| crystal | case | method | remark | s-like net spin within the atom's PAW radius [electrons] | spin-up minus spin-down p occupancy of the atom's PAW sphere [electrons] | d contribution to the atomic spin moment inside the PAW sphere [electrons] |
|---|---|---|---|---|---|---|
| amorphous InGaZnO4 of low density (4.75 g/cm³) | In atom (neighbours O at 2.05, 2.07, 2.09 and 2.10 Å; nearest metal Ga at 3.17 Å; 4.37 Å from the defect) at an O vacancy (charge +1; the missing O was bonded to 1 In and 2 Ga; nearest metals In at 1.7 Å, Ga at 1.8 Å, Ga at 2.3 Å, Ga at 3.2 Å and Ga at 3.6 Å) | HSE06 on r2SCAN geometries | a learned potential made the glass; this form is never the stable one in HSE06 | 0.002 | 0.002 | 0.000 |